{"compound": "Pt6CuSb", "space_group": "P4/mmm", "system": "P4/mmm order with 33% unlike pairs", "method": "r2SCAN meta-GGA", "volume [Å³ per atom]": 15.5}
{"compound": "CdMn3Se2Te2", "space_group": "R3m", "method": "r2SCAN meta-GGA", "remark": "not the ground state", "volume [Å³ per atom]": 29.7}
{"compound": "Mg3ZnV2O8", "space_group": "R-3m", "system": "+2.4% uniaxial strain along [0001]", "method": "DFT (PBEsol)", "volume [Å³ per atom]": 10.5}
{"compound": "ScNb3C2P2", "space_group": "P3m1", "system": "-0.5% uniaxial strain parallel to [1-100]", "method": "HISS", "volume [Å³ per atom]": 13.6}
{"compound": "Ti4SeTe7", "space_group": "Pm", "method": "r2SCAN+rVV10", "volume [Å³ per atom]": 27.6}
{"compound": "Co3Si", "space_group": "P63/mmc", "method": "PET-OMAD-S (machine-learned potential)", "volume [Å³ per atom]": 10.1}
{"compound": "BaIrAlO6", "space_group": "P-31c", "method": "N12", "volume [Å³ per atom]": 14.1}
{"compound": "Ta2CrWN2", "space_group": "P21/m", "method": "SevenNet-0 (machine-learned potential)", "volume [Å³ per atom]": 11.9}